First-principles data

| Formula | Space group | Case | Method | Cell volume per atom [Å^3/atom] |
|---|---|---|---|---|
| HfSe | R-3m, No. 166 | non-spin-polarized | r2SCAN+rVV10 | 24.5 |